{"formula": "Al(CH3CH(CH2)CH3)F adsorbed on Al-terminated γ-TiAl(110)", "xc": "rev-vdW-DF2", "closest Al(ads)–Ti(surf) contact [angstrom]": 2.67, "shortest bond from adsorbate Al to surface Al [angstrom]": 2.74, "closest F(ads)–Al(surf) contact [angstrom]": 1.87, "Al-C bond length of the adsorbed species [angstrom]": 1.98, "C–C bond length in the adsorbate [angstrom]": 1.53, "Al-F bond length of the adsorbed species [angstrom]": 1.89}
{"formula": "Al(CH3CH(CH3)O)(C2H5) adsorbed on Al-terminated Al3Ti(110)", "xc": "rev-vdW-DF2", "closest Al(ads)–Ti(surf) contact [angstrom]": 2.71, "shortest bond from adsorbate Al to surface Al [angstrom]": 2.82, "closest O(ads)–Al(surf) contact [angstrom]": 1.88, "Al-C bond length of the adsorbed species [angstrom]": 1.99, "r_max(C–C), adsorbate-internal bonds [angstrom]": 1.54, "Al-O bond length of the adsorbed species [angstrom]": 1.88}